At the HSE06 on r2SCAN geometries level, an O atom (bonded to 1 In and 3 Zn; 3.90 Å from the defect) at interstitial H (charge -1; as a hydroxyl; nearest metals Ga at 2.3 Å, Zn at 2.6 Å, In at 2.7 Å, Ga at 2.8 Å and In at 2.8 Å) in amorphous In-Ga-Zn oxide (In:Ga:Zn = 3:1:2) (remark: such values missed their lab check; a learned potential made the glass; it may ionize in a larger cell; metals trap two of the electrons, and in HSE06 such forms are almost never as stable as charge +1) shows a quadrupole coupling C_Q of ¹⁷O of 1.79 MHz.
According to DFT-HSE06, interstitial H near the interface of HfO2 on Ge(001) (3.9 Å into the Ge from interface 1, the upper (001) face of Ge against HfO2, bonded to 1 Ge at charge +1, bonded to 1 Ge at charge -1, Fermi level at the VBM of Ge, against H2 molecules) (remark: one site in one model; not checked against measurements) has a formation energy (charge 0) of 1.48 eV.